First-principles data

[r²SCAN+rVV10 shifted to the HSE06 gap] Al2GaTe3 (C2/m): calculated onset above band gap = 0.37 eV, onset of direct absorption at 10 per μm = 3.08 eV, direct absorption at 589 nm = 0.36 per μm, efficiency of an ideal solar cell 0.5 μm thick by direct absorption = 15.1 %
[r²SCAN+rVV10] ScTl2RbBr6 (R-3): electrons per atom (filled shells, Br 4p) = 5.5, band centre from the valence band top (filled shells, Br 4p) = -1.41 eV
[r2SCAN] ZnAu8 (Immm): elastic constant (C44) = 10.5 GPa, elastic constant (C55) = 24.0 GPa, elastic constant (C66) = 22.9 GPa
[r2SCAN] NpPb2SrO6 (R3): nearest neighbours (Np–O) = 2.07 Å, nearest neighbours (Sr–O) = 2.43 Å, nearest neighbours (Pb–O) = 2.53 Å
[r2SCAN] AuHf2C (Cmcm): electrons per atom (filled shells, Hf 5d) = 2.9, band centre from the Fermi level (filled shells, Hf 5d) = -2.93 eV, electrons per atom (filled shells, Au 5d) = 9.5, band centre from the Fermi level (filled shells, Au 5d) = -5.00 eV, electrons per atom (filled shells, C 2p) = 3.4, band centre from the Fermi level (filled shells, C 2p) = -3.42 eV
[r2SCAN] IrRh3Ni (P-1): magnetisation = 0.26 T, spin polarisation at Fermi level = -8 %
[r2SCAN] SnTlKF6 (P-31c): electron mass (in the ab plane) = 1.0 m_e, electron mass (along c) = 0.56 m_e
[r2SCAN] Au5SiSb (P4/mmm): electrons per atom (filled shells, Sb 5p) = 3.5, band centre from the Fermi level (filled shells, Sb 5p) = -4.18 eV
[r²SCAN+U] Mn3NpO6F2 (C2/m): sizes of spin moments (with spin-orbit coupling, Np) = 1.23 μB, net spin moment (with spin-orbit coupling) = 13.92 μB per formula unit
[r²SCAN+rVV10] AuRbSiS3 (C2/m): nearest neighbours (Si–S) = 2.10 Å, nearest neighbours (Au–S) = 2.30 Å, nearest neighbours (Rb–S) = 3.48 Å
[r2SCAN] AlIrCoSc (F-43m): wavelength (dip in reflectance) = 400 nm, reflectance (dip in reflectance) = 34 %
[r²SCAN+rVV10 shifted to the HSE06 gap] HfInAgTe3 (P21/m): refractive index at 589 nm (along b) = 4.32, refractive index at 589 nm (perpendicular to the bc plane) = 4.37, refractive index at 589 nm (along c) = 5.56